Computed values

Compound	Space group	Functional	Magnetic moment per atom [μ_B/atom]
rhombohedral Ba3As2O8	R-3m, no. 166	HSE06	0.0
K2Te	Fm-3m	HSE06	0.0
orthorhombic W2Ti3O12	Pbcn, no. 60	HSE06	0.0
NbVCo	Amm2	r2SCAN	0.0